Simulation summary

At the DFT-PBEsol level, SrInGaO₄ in Imma shows a formation energy of -2.07 eV per atom.